Simulation summary

## FeRh3Zn2 [P4/mmm]
r²SCAN results
dNN(Fe–Rh): 2.57 angstrom
dNN(Rh–Zn): 2.58 angstrom

## Zr2Ir12Si7 [P-3]
r²SCAN results
ε″ (interband, 0.5 eV): 31
ε″ (interband, 0.75 eV): 36
ε″ (interband, 1 eV): 33
ε″ (interband, 1.25 eV): 29
ε″ (interband, 1.5 eV): 28
ε″ (interband, 2 eV): 25

## Zr2Ni4GaSb [P-3m1]
r²SCAN results
C_abs/V of a small sphere in water (400–700 nm): 11 μm²/μm³
C_abs/V of a small sphere in water (700–1350 nm): 5.4 μm²/μm³

## CrCoTe4 [P2/m, monoclinic]
r2SCAN+rVV10 results
Te 5p electron count per atom (filled states): 4.2
occupied Te 5p band centre relative to EF: -2.95 eV